Simulation summary

Calculations on CaCu₄As₂ (R-3m, rhombohedral) (under +6.75% shear between [0001] and [1-100]) with r²SCAN+SOC yield a DOS within ~0.2 eV of EF of 0.177 states/eV per atom, a strain-induced change in total energy of 5.007 meV atom⁻¹ and a shear stress component of 1.554 GPa.

Calculations on Cu₂Al (Cmcm, orthorhombic) with BEEF-vdW yield a DOS within ~0.2 eV of EF of 0.293 states/eV per atom.

Calculations on delafossite LaCuO2 (R-3m) (-1.2% biaxial strain in the (0001) plane) with rev-vdW-DF2 yield a calculated band gap of 2.7 eV.

Calculations on TiSTe (P-6m2, hexagonal) with r²SCAN+D3(BJ) yield a volume per atom of 23 Å³/atom.

With GGA-PBEsol, we obtain for Hf4AuC2As (P-6m2) a DOS within ~0.2 eV of EF of 0.446 states/eV per atom.

Calculations on ordered Ca₀.₂₅Sr₀.₇₅S (P4/mmm, tetragonal) (biaxial ε∥ = +3%, (100) plane) with r²SCAN yield a cell length c of 12.27 angstrom, a density ρ of 3.234 g cm⁻³, a ⟨dNN⟩ of 2.996 angstrom, a minimum first-shell coordination distance d_min of Sr of 3.005 angstrom, a distance from strontium to the furthest atom in its first coordination sphere of 3.156 angstrom and a (100) out-of-plane strain of -1.724 %.

With GGA-PBEsol, we obtain for MgBe₄SSe₄ (I-4m2, tetragonal) a Voigt–Reuss–Hill shear modulus of 37.88 GPa, a VRH-averaged elastic modulus E of 97.15 GPa, an elastic constant C11 of 141.3 GPa, an elastic constant C12 of 25.10 GPa and an elastic constant C13 of 53.25 GPa.

With MS2, we obtain for stannite Cu2HgGeS4 (I-42m) a formation enthalpy of -0.3 eV per atom.

Calculations on Ir3PtSn8 (Pm-3m) with r²SCAN (remark: without LO-TO splitting) yield an ω_max(Γ) of 180 cm^-1.

With PET-MAD-S 1.6 (machine-learned potential), we obtain for NbPt₃ (Fmmm, orthorhombic) a highest zone-center phonon frequency of the computed cell of 181.2 cm^-1.

Calculations on GeTiO₃ (R-3, rhombohedral) with HSE (remark: doubtful: it relaxed to a cell whose proportions differ from the given one's by over 8%) yield a calculated band gap of 2.3 eV.

With r²SCAN, we obtain for WRh (Pmma, orthorhombic) an electron-phonon coupling constant λ of 0.601 and a conduction-electron mean free path at room temperature of 6.108 nm.

Calculations on CsCl-type ZnMn (in the TaMn lattice) with SCAN+rVV10 yield a calculated band gap of 0.0 eV.

Calculations on Mg3ZnGa2Al3 (P-62m) with SevenNet-0 (machine-learned potential) yield a volume per atom of 19 Å³/atom.

With HSE, we obtain for KAuSe (Cmcm, orthorhombic) (remark: without LO-TO splitting) an ω_max(Γ) of 230 cm^-1.

With SevenNet-0 (machine-learned potential), we obtain for CaAg₂SiSe₄ (I-42m, tetragonal) (remark: without LO-TO splitting) an ω_max(Γ) of 370 cm^-1.

With SCAN, we obtain for SrPtSb (P-6m2, hexagonal) a formation enthalpy of -1.2 eV per atom.

With AM05, we obtain for TiCoCu (Cmcm, orthorhombic) a DOS within ~0.2 eV of EF of 0.432 states/eV per atom.

Calculations on Rb2HSeI (P21/m) with r²SCAN (remark: without LO-TO splitting) yield an ω_max(Γ) of 2368 cm^-1.

With HSE, we obtain for TiAg (Pmma, orthorhombic) (biaxial ε∥ = -1.2%, (010) plane) a DOS within ~0.2 eV of EF of 0.563 states/eV per atom, a spin polarisation of the electronic states near the Fermi level of -11.75 %, a largest local spin magnetic moment μ_spin of 1.274 μB, a strain-induced change in total energy of 2.153 meV atom⁻¹ and an average in-plane normal stress (+ tensile, − compressive) of -1.879 GPa.

With r²SCAN+D3(BJ), we obtain for CuSeO₃ (P-1, triclinic) (at a pressure of 4 GPa) (remark: not the ground state; without LO-TO splitting) an ω_max(Γ) of 822 cm^-1.

With HSE, we obtain for Cd₃Hg₂S₄Te (Imm2, orthorhombic) (at a pressure of 4 GPa) a calculated band gap of 0.9 eV.

Calculations on cubic double perovskite Sr₂AlNbO₆ with LC-ωPBE yield a calculated minimum direct band gap of 10.11 eV.

Calculations on Ti₄C₅ (I4/m, tetragonal) with GGA-PBEsol (remark: without LO-TO splitting) yield an ω_max(Γ) of 615 cm^-1.